Computed values

Formula & Space group & Case & Theory & Result \\
\hline
Co15Sn(CO3)16 & R-3 & - & r2SCAN+U & maximum on-site magnetic moment 2.66 μB; magnetisation μ0M 0.05 T; energetic preference for ferromagnetism over the lowest-lying alternative ordering -6 meV per magnetic atom \\
MnHfF6 & #225 & - & r2SCAN+U & calculated VBM–CBM gap 5.16 eV \\
Ta11V4 & P42/mnm & (110) surface & r²SCAN & work function Φ 4.11 eV \\
Ce7Ti4O6Se12 & #8 & - & r²SCAN & crystallographic density Dx 5.94 g cm⁻³; energy above the convex hull of competing phases 22 meV atom⁻¹; cohesive energy per atom 5.71 eV per atom; N(EF) 0.45 per eV per atom \\
Cs3MnCl5 & #140 & - & r2SCAN+U+rVV10 & calculated VBM–CBM gap 5.01 eV \\
PbSb2O6-type SrSb2O6 & - & - & r2SCAN+rVV10 & bulk modulus B0 106 GPa \\
ThPt2Zn4 & #136 & neutral missing Zn atom (V(Zn)), Zn-rich & r²SCAN & formation energy 1.20 eV \\
Ca3La2Ag3SbF18 & #143 & - & r²SCAN & enthalpy of formation -3.35 eV per atom \\
V4GaN2 & Cmcm & - & r²SCAN & shear modulus of elasticity 109 GPa; E 278 GPa \\
ScPdSn(11-22) slab & #190 & - & r²SCAN & surface formation energy 1.10 J/m^2 \\
Sr3Ga4O9 & P-1 & interstitial N & r2SCAN, against HSE06's band edges & donor level below the CBM 2.42 eV; acceptor ionization energy 3.15 eV; depth ΔE of the deepest defect level from the closer of Ec and Ev 2.21 eV \\
InCl3 & C2/m & - & r²SCAN & magnetic moment per atom 0.00 μ_B/atom \\
Ag24Sb7CS32 & Cm & (100) surface & r²SCAN & surface formation energy 0.18 J/m^2 \\
CaSe3(100) slab & #113 & - & r²SCAN & surface formation energy 0.23 J/m^2 \\
LaGaSn & Cmcm & (041) surface & r2SCAN+rVV10 & surface formation energy 0.40 J/m^2 \\
Sr3SbBO3 & #194 & - & r2SCAN+rVV10 & crystallographic density Dx 4.41 g cm⁻³; energy above the convex hull of competing phases -52 meV atom⁻¹; cohesive energy per atom 5.55 eV per atom \\
Sc2AsSe & #166 & - & r²SCAN & crystallographic density Dx 4.94 g cm⁻³; energy above the convex hull of competing phases 6 meV atom⁻¹; cohesive energy per atom 5.12 eV per atom; N(EF) 0.42 per eV per atom \\
WBe3 & #166 & - & r²SCAN & shear modulus of elasticity 180 GPa; E 415 GPa \\
MgTaOsIr & #216 & - & r²SCAN & enthalpy of formation -0.54 eV per atom \\
Ni3Bi2Se2 & #166 & - & r2SCAN+rVV10 & enthalpy of formation -0.17 eV per atom \\
Sc5SbTe4 & #87 & - & r²SCAN & γ (most stable face and termination) 0.35 J/m^2; WF of the most easily formed facet in its most stable termination 3.63 eV \\
LuScO3 & #185 & - & r²SCAN & crystallographic density Dx 6.89 g cm⁻³; energy above the convex hull of competing phases 45 meV atom⁻¹; cohesive energy per atom 7.19 eV per atom \\
AgInTeSe(102) slab & #24 & - & r2SCAN+rVV10 & surface formation energy 0.43 J/m^2 \\
Ca5LaPd6 & #38 & no spin & r²SCAN & crystallographic density Dx 5.72 g cm⁻³; cohesive energy per atom 3.97 eV per atom; N(EF) 0.254 per eV per atom \\
Heusler Co2ZrAl(111) slab & - & - & r²SCAN & surface formation energy 2.50 J/m^2 \\
MnFeGa & #62 & - & r²SCAN & crystallographic density Dx 7.57 g cm⁻³; energy above the convex hull of competing phases 13 meV atom⁻¹; cohesive energy per atom 3.74 eV per atom; N(EF) 0.40 per eV per atom \\
Cd2Ge2AsP3 & #5 & H in an interstitial position (H(i)) & the study of a defect (r2SCAN, against HSE06's band edges) & mid-gap defect formation energy in the most favourable chemical-potential limit 1.34 eV \\
Zr3Ga(110) slab & #86 & - & RPBE & RPBE ΔE_ads(*H) -0.77 eV \\
Li3LaAs2 & #164 & - & r2SCAN+rVV10 & enthalpy of formation -1.18 eV per atom \\
Ca16Mg7ReBi16 & #1 & - & r2SCAN+rVV10 & bulk modulus B0 33 GPa \\
Sc3Bi2Se & #194 & - & r2SCAN+rVV10 & magnetic moment per atom 0.00 μ_B/atom \\
rock-salt ZnS & #225 & - & r²SCAN & magnetic moment per atom 0.00 μ_B/atom \\